Computed values

Q: What does WC give for Heusler Co2MnSi (+4.5% shear strain between [110] and [001])?
A: The net magnetic moment μ is 1.25 μB/atom.
Experiment gives unstrained Co2MnSi (L2_1 Heusler, Fm-3m) a saturation moment per atom of 1.25 μB.